First-principles data

r2SCAN + Boltzmann transport with a constant mean free path run on Ga2LaNi [Cmmm], geometry optimized at the r²SCAN level, axis convention a < c < b (remark: this method missed its lab check; the bands' parts of the mean Hall coefficient nearly cancel, so unequal scattering could change even its sign; so anisotropic that a polycrystal's value can lie far from the mean) finished: ordinary Hall effect (OHE) coefficient in a weak a-axis magnetic field at 295 K (negative for electrons) = -0.480 ×10⁻¹⁰ m³/C, ordinary low-field Hall coefficient RH for B ∥ b at 295 K (negative for electrons) = 0.011 ×10⁻¹⁰ m³/C, weak-field ordinary Hall constant at 295 K for a c-axis field (positive if hole-like) = 3.20 ×10⁻¹⁰ m³/C, directionally averaged low-field Hall coefficient R0 at T = 295 K = 0.910 ×10⁻¹⁰ m³/C
r2SCAN run on O interstitial defect in a low-density amorphous InGaZnO4 network (5.53 g cm⁻³), charge -1, with O bonded to Zn at 1.95 Å, Zn at 1.98 Å, In at 2.18 Å, In at 2.25 Å (remark: a learned potential made the glass) finished: Bader effective charge of that O = -1.25 e